With HSE, we obtain for the complex formed by a Hf dopant on an Al site and a Cl dopant on an O site in alpha-Al2O3 (charge +1, spin 1/2, about C1 symmetry, nucleus: Al with 6 O at 1.81 to 1.99 Å, 3.19 Å from the atom with the most spin) (remark: the isotropic part lacks core polarization) a ²⁷Al principal hyperfine constant Aii (smallest in magnitude) of 13.7 MHz, an intermediate-magnitude principal component of A(²⁷Al) of 14.8 MHz and a principal ²⁷Al hyperfine coupling of largest magnitude of 16.5 MHz.